Calculated properties

GGA-PBEsol run on CsRbMg2P2 [P4mm] finished: frequency of the lowest Γ-point optical mode (negative values denote imaginary frequencies) = 65.45 1/cm, direction-averaged optical dielectric constant = 6.540, κl,avg (300 K) = 2.918 W m⁻¹ K⁻¹, phonon thermal conductivity perpendicular to the c-axis at 300 K = 3.953 W m⁻¹ K⁻¹, c-axis component of the lattice thermal conductivity tensor at 300 K = 0.847 W m⁻¹ K⁻¹, κl,avg (300 K, no isotope scattering) = 2.948 W m⁻¹ K⁻¹
r²SCAN run on CrFeCoGaC [Pmmm] finished: electronic DOS in a window of about ±0.4 eV centered on the Fermi energy = 0.634 states/eV per atom, spin polarization ratio near the Fermi energy = -34.61 %, highest Gamma-point phonon wavenumber of the calculated cell = 709.1 1/cm, largest single-site spin moment (m_max) = 1.953 μ_B, alloy formation enthalpy from the P4/mmm parent compounds CrCo2GaC and CrFe2GaC = 1.784 meV/atom
MACE-MPA-0 (machine-learned potential) run on TaRh2In [Fm-3m] (remark: without LO-TO splitting) finished: highest phonon wavenumber at q = 0 (without LO–TO splitting) = 175 1/cm
HSE06+D3 run on CaAgSeCl [R-3m] finished: unit cell dimension a = 4.273 Å, lattice constant c = 37.57 Å, mass per unit volume = 4.401 g/cc, mean nearest-neighbor separation = 2.749 Å, shortest center-to-vertex distance in the Se coordination polyhedron = 2.720 Å, maximum distance from Se to its first-shell neighbors = 2.961 Å
HSE12 run on Ti3ZnAl2 [P4/mmm] finished: electronic DOS in a window of about ±0.2 eV centered on the Fermi energy = 0.439 states/eV per atom
GGA-PBEsol run on Li2MgCdAs2 [P-4m2] finished: Debye temperature from elastic constants = 350.5 K
HISS run on TiSiC2 [R3m], (0001)-plane biaxial strain: -1% finished: cell volume per atom = 11.3 A^3/atom
r²SCAN run on InGa3P2As2 [P3m1] finished: cell volume per atom = 22.8 A^3/atom
HSE run on BaSrSn4As4 [P2/m], on the lattice of BaSrGe4As4 finished: calculated Eg = 0.00 eV
LDA run on Bi2O2Se [I4/mmm], at a pressure of 7.5 GPa finished: calculated Eg = 0.51 eV
RPA@r2SCAN run on YSc2GaN4 [Pm] finished: formation enthalpy = -1.42 eV per atom
r²SCAN run on CaMgAgLa [F-43m] finished: bulk modulus = 38 GPa
r²SCAN run on MnP-type PdSi [Pnma], -3% biaxial strain in the (001) plane finished: frequency of the lowest Γ-point optical mode (negative values denote imaginary frequencies) = 100.3 1/cm
SCAN+rVV10 run on HfZrSe2Te2 [P-3m1] finished: formation enthalpy = -1.20 eV per atom
SG4 run on orthorhombic BaSi2 [Pnma], (010)-plane biaxial strain: +0.8% finished: energy relative to the unstrained structure = 0.640 meV/atom, average in-plane stress (tensile positive) = 0.492 GPa
LDA run on V4MoAl [P4/mmm] finished: cell volume per atom = 13.3 A^3/atom